- BaF2(111)/Li2PdO2(001): r²SCAN+rVV10 interface separation energy 0.959 J/m2, smallest cross-interface atomic separation 1.84 Å, dipole-induced potential shift at the interface -0.211 eV
- Li3Zn2Be8B3O16 (space group P-4): PBE0 PBE0 band gap 8.18 eV
- trigonal SiO2(10-10)/c-BN(110): r²SCAN+rVV10 interface separation energy 2.05 J/m2, smallest cross-interface atomic separation 1.40 Å, dipole-induced potential shift at the interface 0.0617 eV
- Na3Mg2Zn2Al3S10 (space group I-42d): DFT-r2SCAN in-plane strain for the best match to the InP(001) substrate without symmetry breaking 0.5 %, minimum coincidence cell area A_min on InP(001) for misfit up to 2% 35 Å², in-plane strain for the best simple symmetry-conserving match to (001)-oriented InP 0.5 %, epitaxial strain on InP(001) (best simple match) 0.5 %